Calculated properties

Task: estimate the r2SCAN result for monoclinic Nb6Ta2Zr in No. 12.
Answer: average Bader charge of Zr 0.91 e, average Bader charge of Ta -0.30 e and average Bader charge of Nb -0.05 e

Q: What does r2SCAN give for HfIn2 in Cmmm?
A: The absorption cross section per unit volume of a small sphere in water from 400 to 700 nm is 11 μm²/μm³ and the absorption cross section per unit volume of a small sphere in water from 700 to 1350 nm is 4.4 μm²/μm³.